Relaxed structures from a DFT study of interstitial Ga at the perfect 60° dislocation in Si (Fd-3m)

They can include metastable forms and reference structures, such as a clean host or a free molecule. Learned potentials proposed many of the starting structures, and made any amorphous part.

The defect in the dipole's cell (GaSi576, charge +1), relaxed in r2SCAN:
577
Lattice="18.2425 -18.9558 -1.0481 21.6862 18.9558 0.6063 0 0 15.3992" pbc="T T T"
Si 23.829 -0.396 -0.173
Si 25.964 0.469 -0.207
Si 17.624 -2.76 -0.06
Si 19.824 -16.199 0.007
Si 22.109 -15.401 0.021
Si 15.475 -3.596 0.008
Si 22.102 -3.558 -0.031
Si 24.311 -2.734 -0.014
Si 15.482 -15.43 0.064
Si 15.636 -13.078 0.132
Si 22.273 -13.033 0.07
Si 24.547 -12.27 0.112
Si 17.843 -12.248 0.087
Si 17.889 -9.889 0.106
Si 24.592 -9.875 0.109
Si 20.101 -9.084 0.082
Si 13.499 -6.831 0.144
Si 20.047 -6.721 0.052
Si 26.84 -6.65 0.123
Si 15.64 -5.949 0.087
Si 22.259 -5.924 0.05
Si 29.094 -3.31 0.137
Si 11.298 -3.178 0.142
Si 13.54 -9.149 0.173
Si 26.848 -9.076 0.169
Si 29.093 -5.763 0.189
Si 11.341 -9.878 0.34
Si 31.534 -2.643 0.344
Si 10.892 -0.93 0.332
Si 32.227 -0.339 0.419
Si 9.127 -6.14 0.48
Si 38.8 -0.425 0.507
Si 34.501 0.402 0.515
Si 6.913 -6.78 0.602
Si 9.143 -3.855 0.586
Si 34.947 2.737 0.724
Si 4.99 -2.745 0.754
Si 30.799 3.846 0.884
Si 33.027 6.772 0.876
Si 5.435 -0.41 0.967
Si 7.71 0.311 1.038
Si 1.149 0.413 0.97
Si 30.811 6.133 0.995
Si 29.041 0.938 1.065
Si 8.4 2.62 1.133
Si 28.596 9.87 1.137
Si 28.64 3.178 1.327
Si 10.841 3.29 1.343
Si 10.84 5.743 1.297
Si 26.436 6.821 1.33
Si 13.087 9.059 1.315
Si 26.398 9.139 1.304
Si 24.302 13.069 1.346
Si 17.675 5.913 1.433
Si 24.292 5.943 1.392
Si 13.093 6.633 1.361
Si 19.886 6.711 1.43
Si 19.836 9.074 1.399
Si 15.343 9.861 1.374
Si 22.046 9.879 1.374
Si 22.096 12.238 1.393
Si 15.391 12.256 1.37
Si 17.665 13.02 1.411
Si 24.458 15.42 1.416
Si 15.62 2.725 1.496
Si 22.304 2.752 1.541
Si 17.827 3.548 1.515
Si 24.451 3.592 1.468
Si 17.835 15.388 1.458
Si 20.121 16.188 1.472
Si 13.974 -0.457 1.675
Si 20.533 -0.413 1.728
Si 16.112 0.389 1.664
Si 22.708 0.41 1.735
Si 27.193 -0.287 1.761
Si 18.761 -15.396 1.943
Si 18.752 -3.568 1.881
Si 25.528 -3.5 1.947
Si 14.375 -2.807 1.927
Si 20.936 -2.76 1.871
Si 16.524 -16.234 1.965
Si 18.93 -13.036 2.001
Si 21.169 -12.236 1.996
Si 21.218 -9.868 2.006
Si 16.795 -9.096 2.036
Si 23.457 -9.08 2.024
Si 16.736 -6.743 2.012
Si 23.417 -6.699 1.988
Si 18.92 -5.928 1.968
Si 25.654 -5.886 2.026
Si 12.363 -3.906 2.047
Si 27.779 -2.626 1.998
Si 14.577 -12.26 2.066
Si 14.611 -9.923 2.094
Si 27.973 -9.923 2.112
Si 30.23 -6.624 2.137
Si 12.435 -6.189 2.122
Si 32.519 -5.885 2.244
Si 31.198 0.735 2.242
Si 10.236 -9.161 2.303
Si 32.648 -3.497 2.271
Si 34.994 -2.761 2.345
Si 10.229 -6.861 2.365
Si 35.513 -0.432 2.427
Si 37.78 0.384 2.45
Si 5.864 -5.961 2.55
Si 8.124 -2.95 2.546
Si 5.938 -3.635 2.647
Si 33.961 3.618 2.669
Si 10.845 -0.897 2.776
Si 31.748 2.96 2.767
Si 34.056 5.949 2.773
Si 2.191 -0.397 2.896
Si 4.479 0.406 2.936
Si 8.568 -0.668 2.958
Si 4.953 2.743 2.994
Si 29.715 6.831 2.97
Si 29.697 9.134 3.033
Si 7.299 3.465 3.06
Si 7.419 5.856 3.094
Si 27.549 6.052 3.236
Si 9.708 6.597 3.199
Si 11.962 9.898 3.222
Si 25.308 9.937 3.223
Si 12.148 2.624 3.323
Si 14.285 5.877 3.307
Si 16.519 6.692 3.345
Si 23.187 6.731 3.316
Si 16.481 9.072 3.308
Si 23.135 9.085 3.292
Si 18.72 9.86 3.324
Si 18.774 12.228 3.333
Si 25.344 12.263 3.257
Si 21.014 13.029 3.329
Si 25.546 2.807 3.413
Si 14.394 3.494 3.385
Si 21.17 3.561 3.446
Si 27.637 3.724 3.358
Si 21.004 5.919 3.362
Si 21.191 15.39 3.387
Si 23.434 16.221 3.369
Si 12.689 0.306 3.503
Si 18.988 2.749 3.462
Si 17.219 -0.423 3.632
Si 19.381 0.402 3.625
Si 23.901 -0.396 3.686
Si 26.061 0.497 3.691
Si 22.1 -3.556 3.817
Si 17.633 -2.766 3.797
Si 24.313 -2.74 3.843
Ga 29.231 -0.428 3.775
Si 19.823 -16.196 3.858
Si 15.48 -15.422 3.899
Si 22.105 -15.394 3.87
Si 22.271 -13.028 3.92
Si 17.845 -12.247 3.935
Si 20.101 -9.083 3.93
Si 20.047 -6.719 3.898
Si 15.639 -5.956 3.942
Si 22.26 -5.923 3.899
Si 15.486 -3.601 3.853
Si 11.22 -2.998 3.856
Si 15.635 -13.069 3.971
Si 24.544 -12.268 3.959
Si 17.889 -9.887 3.954
Si 24.59 -9.876 3.958
Si 26.846 -9.081 4.018
Si 13.511 -6.871 4.049
Si 26.833 -6.657 3.975
Si 29.09 -5.794 4.042
Si 29.074 -3.33 3.992
Si 13.543 -9.181 4.053
Si 11.337 -9.902 4.195
Si 31.529 -2.641 4.185
Si 32.14 -0.293 4.204
Si 9.136 -6.095 4.317
Si 34.469 0.426 4.334
Si 6.922 -6.755 4.443
Si 9.135 -3.797 4.41
Si 38.81 -0.431 4.363
Si 5.016 -2.747 4.62
Si 34.939 2.752 4.562
Si 33.016 6.745 4.735
Si 1.137 0.419 4.815
Si 30.794 3.794 4.774
Si 5.536 -0.422 4.858
Si 30.8 6.093 4.859
Si 7.88 0.29 4.976
Si 8.433 2.626 4.994
Si 28.599 9.893 4.981
Si 26.423 6.858 5.126
Si 26.394 9.17 5.124
Si 10.856 3.297 5.201
Si 10.847 5.747 5.152
Si 24.293 5.948 5.237
Si 13.097 6.635 5.212
Si 13.089 9.06 5.167
Si 15.344 9.859 5.225
Si 22.047 9.879 5.225
Si 22.098 12.24 5.245
Si 15.395 12.252 5.223
Si 24.308 13.065 5.207
Si 15.609 2.725 5.344
Si 28.71 2.98 5.309
Si 24.438 3.593 5.329
Si 17.671 5.909 5.284
Si 19.883 6.708 5.284
Si 19.835 9.073 5.251
Si 17.668 13.015 5.262
Si 17.838 15.38 5.311
Si 24.473 15.419 5.279
Si 20.12 16.185 5.321
Si 22.293 2.756 5.385
Si 17.823 3.542 5.366
Si 13.841 -0.502 5.498
Si 16.007 0.377 5.499
Si 20.542 -0.414 5.561
Si 22.703 0.414 5.557
Si 18.756 -3.572 5.735
Si 20.938 -2.761 5.723
Si 27.205 -0.317 5.721
Si 16.511 -16.23 5.812
Si 18.754 -15.4 5.794
Si 21.166 -12.24 5.848
Si 23.412 -6.706 5.839
Si 18.928 -5.93 5.82
Si 12.291 -3.737 5.81
Si 25.523 -3.513 5.801
Si 14.377 -2.81 5.764
Si 18.926 -13.039 5.852
Si 14.595 -12.274 5.922
Si 21.215 -9.872 5.857
Si 16.8 -9.095 5.887
Si 23.454 -9.086 5.875
Si 16.744 -6.74 5.863
Si 12.386 -6.062 5.938
Si 25.648 -5.895 5.88
Si 27.771 -2.647 5.877
Si 14.628 -9.948 5.954
Si 27.973 -9.918 5.963
Si 30.233 -6.623 5.994
Si 10.239 -9.143 6.143
Si 32.519 -5.87 6.086
Si 32.647 -3.476 6.133
Si 10.22 -6.84 6.204
Si 34.996 -2.756 6.19
Si 31.381 0.659 6.217
Si 35.485 -0.423 6.262
Si 37.767 0.387 6.288
Si 5.882 -5.957 6.405
Si 8.186 -2.949 6.419
Si 29.083 0.889 6.422
Si 5.982 -3.626 6.511
Si 34.003 3.625 6.534
Si 31.812 2.945 6.632
Si 34.073 5.953 6.629
Si 2.171 -0.393 6.727
Si 4.44 0.418 6.745
Si 4.952 2.749 6.835
Si 29.706 6.853 6.812
Si 8.769 -0.725 6.916
Si 7.299 3.48 6.901
Si 7.418 5.866 6.939
Si 29.7 9.153 6.874
Si 9.707 6.604 7.047
Si 27.566 3.886 7.125
Si 27.502 6.171 7.05
Si 23.14 9.087 7.143
Si 11.964 9.899 7.075
Si 25.325 9.913 7.081
Si 25.362 12.25 7.112
Si 12.151 2.593 7.182
Si 14.391 3.484 7.239
Si 14.281 5.869 7.16
Si 21.011 5.918 7.213
Si 16.515 6.687 7.196
Si 23.195 6.734 7.167
Si 16.48 9.067 7.159
Si 18.717 9.857 7.175
Si 18.771 12.225 7.185
Si 21.01 13.027 7.179
Si 21.183 15.386 7.236
Si 23.42 16.225 7.212
Si 18.991 2.749 7.313
Si 25.546 2.804 7.257
Si 21.173 3.558 7.301
Si 17.215 -0.419 7.448
Si 12.752 0.28 7.427
Si 23.799 -0.406 7.528
Si 19.39 0.401 7.457
Si 25.925 0.459 7.546
Si 17.624 -2.76 7.641
Si 19.824 -16.199 7.708
Si 22.109 -15.401 7.721
Si 15.475 -3.596 7.707
Si 22.098 -3.562 7.669
Si 24.305 -2.74 7.693
Si 15.484 -15.429 7.763
Si 15.637 -13.079 7.832
Si 22.273 -13.033 7.771
Si 24.547 -12.271 7.812
Si 17.843 -12.248 7.787
Si 17.889 -9.889 7.806
Si 24.592 -9.876 7.81
Si 20.1 -9.085 7.782
Si 13.499 -6.83 7.844
Si 20.045 -6.723 7.751
Si 26.84 -6.651 7.826
Si 15.64 -5.949 7.787
Si 22.257 -5.926 7.751
Si 29.094 -3.311 7.849
Si 11.298 -3.178 7.842
Si 13.54 -9.148 7.873
Si 26.849 -9.077 7.869
Si 29.095 -5.765 7.89
Si 11.341 -9.877 8.04
Si 10.892 -0.93 8.031
Si 31.535 -2.634 8.053
Si 32.234 -0.329 8.14
Si 9.127 -6.14 8.18
Si 38.804 -0.426 8.214
Si 34.508 0.401 8.215
Si 6.912 -6.78 8.301
Si 9.143 -3.855 8.286
Si 34.951 2.736 8.426
Si 4.99 -2.745 8.453
Si 30.794 3.848 8.593
Si 33.026 6.773 8.577
Si 5.435 -0.41 8.667
Si 7.709 0.31 8.737
Si 1.152 0.413 8.673
Si 30.811 6.134 8.696
Si 8.4 2.62 8.833
Si 28.596 9.87 8.837
Si 29.047 0.917 8.876
Si 28.639 3.167 9.027
Si 10.841 3.289 9.042
Si 10.84 5.743 8.997
Si 26.435 6.82 9.027
Si 13.088 9.057 9.018
Si 26.397 9.139 9.001
Si 24.302 13.069 9.045
Si 17.675 5.913 9.133
Si 24.291 5.943 9.093
Si 13.094 6.632 9.062
Si 19.886 6.711 9.13
Si 19.836 9.074 9.099
Si 15.342 9.862 9.072
Si 22.046 9.88 9.073
Si 22.096 12.239 9.093
Si 15.392 12.258 9.07
Si 17.666 13.019 9.111
Si 24.458 15.42 9.115
Si 15.62 2.726 9.197
Si 22.301 2.75 9.242
Si 17.827 3.548 9.216
Si 24.447 3.592 9.176
Si 17.836 15.387 9.164
Si 20.121 16.188 9.174
Si 13.974 -0.457 9.376
Si 20.526 -0.414 9.431
Si 16.113 0.389 9.366
Si 22.699 0.408 9.442
Si 27.182 -0.297 9.462
Si 18.759 -15.398 9.644
Si 18.752 -3.568 9.582
Si 25.538 -3.5 9.647
Si 14.375 -2.807 9.627
Si 20.935 -2.76 9.572
Si 16.522 -16.236 9.667
Si 18.929 -13.037 9.701
Si 21.168 -12.237 9.696
Si 21.218 -9.87 9.706
Si 16.795 -9.096 9.736
Si 23.456 -9.081 9.724
Si 16.736 -6.743 9.712
Si 23.417 -6.701 9.688
Si 18.92 -5.928 9.668
Si 25.651 -5.885 9.726
Si 12.363 -3.906 9.746
Si 27.779 -2.612 9.705
Si 14.577 -12.259 9.765
Si 14.611 -9.923 9.794
Si 27.973 -9.922 9.813
Si 30.23 -6.622 9.84
Si 12.435 -6.188 9.822
Si 32.519 -5.882 9.943
Si 10.237 -9.159 10.003
Si 32.642 -3.496 9.983
Si 34.989 -2.762 10.046
Si 31.178 0.716 9.962
Si 10.229 -6.86 10.065
Si 35.505 -0.432 10.135
Si 5.864 -5.961 10.249
Si 8.125 -2.95 10.246
Si 37.774 0.382 10.152
Si 5.938 -3.635 10.346
Si 33.959 3.619 10.367
Si 10.845 -0.897 10.476
Si 31.755 2.942 10.456
Si 34.057 5.949 10.472
Si 2.192 -0.398 10.599
Si 4.479 0.406 10.636
Si 8.568 -0.668 10.658
Si 4.953 2.743 10.694
Si 29.716 6.833 10.67
Si 29.698 9.136 10.732
Si 7.299 3.465 10.76
Si 7.419 5.856 10.794
Si 27.548 6.06 10.933
Si 9.708 6.598 10.899
Si 11.962 9.9 10.923
Si 25.308 9.937 10.921
Si 12.148 2.625 11.023
Si 14.285 5.876 11.007
Si 16.519 6.693 11.045
Si 23.186 6.734 11.016
Si 16.481 9.073 11.008
Si 23.135 9.087 10.992
Si 18.72 9.86 11.024
Si 18.774 12.228 11.034
Si 25.344 12.263 10.956
Si 21.014 13.029 11.029
Si 25.553 2.802 11.112
Si 14.395 3.494 11.086
Si 21.171 3.561 11.148
Si 27.635 3.737 11.053
Si 21.004 5.919 11.062
Si 21.191 15.389 11.088
Si 23.435 16.221 11.07
Si 12.688 0.306 11.204
Si 18.989 2.749 11.163
Si 17.219 -0.423 11.334
Si 19.381 0.403 11.329
Si 23.917 -0.392 11.383
Si 26.08 0.491 11.382
Si 22.104 -3.555 11.517
Si 17.633 -2.765 11.497
Si 24.319 -2.739 11.541
Si 19.821 -16.196 11.558
Si 15.468 -15.429 11.599
Si 22.104 -15.394 11.57
Si 22.271 -13.028 11.619
Si 17.841 -12.25 11.634
Si 20.1 -9.084 11.63
Si 20.048 -6.719 11.598
Si 15.64 -5.955 11.642
Si 22.26 -5.922 11.598
Si 15.487 -3.6 11.553
Si 11.22 -2.997 11.556
Si 15.631 -13.075 11.67
Si 24.544 -12.266 11.659
Si 17.888 -9.889 11.654
Si 24.591 -9.874 11.657
Si 26.847 -9.076 11.717
Si 13.512 -6.87 11.748
Si 26.837 -6.651 11.673
Si 29.088 -5.764 11.734
Si 29.08 -3.314 11.684
Si 13.544 -9.18 11.752
Si 11.338 -9.9 11.895
Si 31.504 -2.641 11.886
Si 32.07 -0.308 11.897
Si 9.137 -6.095 12.017
Si 34.41 0.411 12.022
Si 6.923 -6.754 12.143
Si 9.135 -3.796 12.11
Si 38.805 -0.43 12.065
Si 5.016 -2.747 12.32
Si 34.927 2.736 12.257
Si 33.017 6.748 12.433
Si 1.133 0.419 12.516
Si 30.804 3.793 12.461
Si 5.537 -0.422 12.558
Si 30.803 6.091 12.556
Si 7.881 0.29 12.675
Si 8.433 2.626 12.694
Si 28.6 9.894 12.681
Si 26.423 6.864 12.825
Si 26.394 9.174 12.824
Si 10.856 3.298 12.901
Si 10.847 5.748 12.851
Si 24.294 5.951 12.935
Si 13.097 6.636 12.912
Si 13.088 9.061 12.867
Si 15.343 9.86 12.925
Si 22.047 9.88 12.925
Si 22.098 12.24 12.945
Si 15.393 12.252 12.923
Si 24.308 13.064 12.907
Si 15.609 2.725 13.044
Si 28.712 3.004 12.998
Si 24.443 3.598 13.022
Si 17.671 5.91 12.984
Si 19.884 6.708 12.983
Si 19.836 9.073 12.951
Si 17.666 13.015 12.962
Si 17.836 15.381 13.011
Si 24.474 15.418 12.979
Si 20.118 16.185 13.022
Si 22.299 2.756 13.085
Si 17.823 3.542 13.066
Si 13.841 -0.502 13.198
Si 16.007 0.378 13.2
Si 20.552 -0.412 13.262
Si 22.716 0.415 13.255
Si 18.759 -3.57 13.435
Si 20.941 -2.759 13.421
Si 27.237 -0.325 13.367
Si 16.506 -16.231 13.51
Si 18.75 -15.401 13.493
Si 21.165 -12.24 13.547
Si 23.413 -6.705 13.538
Si 18.929 -5.928 13.519
Si 12.291 -3.737 13.509
Si 25.535 -3.51 13.498
Si 14.377 -2.81 13.464
Si 18.924 -13.04 13.551
Si 14.595 -12.273 13.62
Si 21.215 -9.872 13.557
Si 16.801 -9.094 13.586
Si 23.454 -9.085 13.574
Si 16.745 -6.739 13.563
Si 12.387 -6.061 13.638
Si 25.648 -5.892 13.577
Si 27.781 -2.641 13.558
Si 14.629 -9.947 13.654
Si 27.973 -9.917 13.662
Si 30.228 -6.614 13.686
Si 10.241 -9.142 13.843
Si 32.517 -5.873 13.788
Si 32.641 -3.482 13.817
Si 10.221 -6.839 13.904
Si 34.986 -2.756 13.888
Si 35.46 -0.419 13.946
Si 31.37 0.661 13.905
Si 37.75 0.387 13.985
Si 29.086 0.894 14.033
Si 5.882 -5.956 14.105
Si 8.186 -2.949 14.119
Si 5.982 -3.626 14.211
Si 34.002 3.627 14.228
Si 31.816 2.94 14.323
Si 34.074 5.953 14.326
Si 2.171 -0.394 14.426
Si 4.44 0.418 14.445
Si 4.952 2.749 14.535
Si 29.709 6.854 14.509
Si 8.77 -0.725 14.616
Si 7.299 3.48 14.6
Si 7.418 5.867 14.638
Si 29.702 9.154 14.573
Si 9.707 6.605 14.747
Si 27.574 3.901 14.818
Si 27.503 6.183 14.751
Si 23.141 9.088 14.842
Si 11.962 9.905 14.771
Si 25.325 9.913 14.783
Si 25.362 12.25 14.813
Si 12.15 2.594 14.881
Si 25.558 2.812 14.947
Si 14.391 3.484 14.939
Si 14.281 5.869 14.859
Si 21.012 5.918 14.912
Si 16.515 6.687 14.896
Si 23.196 6.735 14.865
Si 16.479 9.067 14.858
Si 18.717 9.857 14.874
Si 18.771 12.225 14.884
Si 21.009 13.027 14.878
Si 21.183 15.386 14.935
Si 23.42 16.225 14.911
Si 18.993 2.749 15.012
Si 21.176 3.558 14.999
Si 17.218 -0.419 15.147
Si 12.752 0.28 15.127
Si 19.393 0.402 15.155
